DFT results

- V$_{2}$FeNiSn$_{2}$ (space group I$\bar{4}$2d): DFT-PBEsol elastic constant C13 105.2 GPa, elastic constant C33 271.2 GPa, elastic constant C44 47.05 GPa, Poisson's ratio (Hill average) 0.341, longitudinal speed of sound in a polycrystal 5.456 km/s, transverse speed of sound in a polycrystal 2.678 km/s
- MgZr$_{3}$Co$_{2}$ (space group P4/mmm): DFT-PBEsol elastic constant C13 68.77 GPa, elastic constant C33 125.0 GPa, elastic constant C44 43.13 GPa, largest spin moment on one atom 0.737 μB, Poisson's ratio (Hill average) 0.329, longitudinal speed of sound in a polycrystal 4.747 km/s
- Fe$_{8}$Al$_{3}$ (space group R$\bar{3}$m): DFT-PBEsol elastic constant C13 75.89 GPa, elastic constant C33 380.9 GPa, elastic constant C44 72.30 GPa, largest spin moment on one atom 2.353 μB, Poisson's ratio (Hill average) 0.295, longitudinal speed of sound in a polycrystal 6.433 km/s
- CsHSe (space group R3m): DFT-PBEsol elastic constant C13 7.66 GPa, elastic constant C33 9.18 GPa, elastic constant C44 7.15 GPa, Poisson's ratio (Hill average) 0.356, longitudinal speed of sound in a polycrystal 1.997 km/s, transverse speed of sound in a polycrystal 0.945 km/s
- Fe$_{2}$Te (space group P$\bar{3}$m1): DFT (LDA) elastic constant C13 27.93 GPa, elastic constant C33 64.16 GPa, elastic constant C44 19.19 GPa, largest spin moment on one atom 2.043 μB, magnetocrystalline anisotropy (positive for an easy axis) 0.215 meV/atom, magnetocrystalline anisotropy per volume (positive for an easy axis) 2.120 MJ/m³
- Hf5Mn4Ru (space group P4/mmm): DFT-PBEsol elastic constant C13 108.1 GPa, elastic constant C33 315.3 GPa, elastic constant C44 58.08 GPa, largest spin moment on one atom 0.920 μB, Poisson's ratio (Hill average) 0.314, longitudinal speed of sound in a polycrystal 4.612 km/s
- MnPdNi$_{4}$ (space group P4mm): DFT-PBEsol elastic constant C13 176.2 GPa, elastic constant C33 250.3 GPa, elastic constant C44 123.8 GPa, largest spin moment on one atom 3.375 μB, Poisson's ratio (Hill average) 0.322, longitudinal speed of sound in a polycrystal 5.393 km/s
- Ca$_{2}$BiSbO$_{6}$ (space group R$\bar{3}$): DFT (r2SCAN) elastic constant C13 76.64 GPa, elastic constant C33 180.1 GPa, elastic constant C44 60.25 GPa, Poisson's ratio (Hill average) 0.294
- Ag$_{2}$ZnCl$_{4}$ (space group I$\bar{4}$): DFT-PBEsol elastic constant C13 9.52 GPa, elastic constant C33 12.42 GPa, elastic constant C44 4.11 GPa, Poisson's ratio (Hill average) 0.351
- TaMn$_{2}$Ge (space group P4/mmm): DFT-PBEsol elastic constant C13 173.9 GPa, elastic constant C33 368.2 GPa, elastic constant C44 127.7 GPa, largest spin moment on one atom 0.552 μB, Poisson's ratio (Hill average) 0.292
- Hf4SnS3Se7 (space group P3m1): rVV10 elastic constant C13 11.99 GPa, elastic constant C33 40.89 GPa, elastic constant C44 9.78 GPa, Poisson's ratio (Hill average) 0.246
- Ti$_{3}$Mo$_{2}$Co (space group P4/mmm): DFT-PBEsol elastic constant C13 131.4 GPa, elastic constant C33 293.2 GPa, elastic constant C44 34.99 GPa, largest spin moment on one atom 0.333 μB, Poisson's ratio (Hill average) 0.402, longitudinal speed of sound in a polycrystal 5.590 km/s